When the recoil ejection of O from the surface of surface obtained by adding 3.1 O atoms per nm² to bare Al(100) (10.07 eV primary knock-on atom O in the topmost position, 3 O–Al bonds to the slab, directed along the normal toward vacuum, 1.27 nm² cell, 0 K, one simulation) is calculated with r2SCAN molecular dynamics, the elevation of O relative to its starting height at an elapsed time of 4.98 fs is 0.54 angstrom, the elevation of O relative to its starting height at an elapsed time of 10.54 fs is 1.07 angstrom, the elevation of O relative to its starting height at an elapsed time of 16.14 fs is 1.51 angstrom, the elevation of O relative to its starting height at an elapsed time of 24.48 fs is 2.04 angstrom, the elevation of O relative to its starting height at an elapsed time of 34.44 fs is 2.57 angstrom and the elevation of O relative to its starting height at an elapsed time of 44.01 fs is 3.00 angstrom.
We ran r2SCAN molecular dynamics on the recoil ejection of O from the surface of surface obtained by adding 11.9 O atoms per nm² to bare Ru(0001) (5.392 eV primary knock-on atom O in the topmost position, 3 O–Ru bonds to the slab, directed along the normal toward vacuum, 0.76 nm² cell, 0 K, one simulation) and found that its elevation of O relative to its starting height at an elapsed time of 7.06 fs is 0.53 angstrom, its elevation of O relative to its starting height at an elapsed time of 16.97 fs is 1.05 angstrom, its elevation of O relative to its starting height at an elapsed time of 32.61 fs is 1.57 angstrom and its elevation of O relative to its starting height at an elapsed time of 53.61 fs is 2.06 angstrom.
When the recoil ejection of O from the surface of bare amorphous Al2O3 (12.44 eV O recoil perpendicular to and away from the surface, site 0.71 Å below the outermost atom, 3 O–Al surface bonds, cell area 1.11 nm², 0 K, one run) is calculated with r2SCAN molecular dynamics (remark: a learned potential made the glass), the elevation of O relative to its starting height at an elapsed time of 50.77 fs is 3.51 angstrom and the elevation of O relative to its starting height at an elapsed time of 64.24 fs is 4.06 angstrom.